Computed values

At the PBEsol on HSE06 geometries level, Ca on Al's site next to Ca on Al's site in wurtzite AlN in P63mc (charge 0, spin 1, about C1 symmetry, nucleus: N with 2 Al at 1.84 to 1.85 Å and 2 Ca at 2.21 to 2.27 Å, with the most spin) shows a ¹⁴N isotropic hyperfine coupling constant of 6.52 MHz, a ¹⁴N anisotropic hyperfine constant b (A∥ = a + 2b) of 13.8 MHz, a CQ(¹⁴N) of 4.31 MHz and a spin density integrated over the atom's Voronoi cell of 0.601 electrons.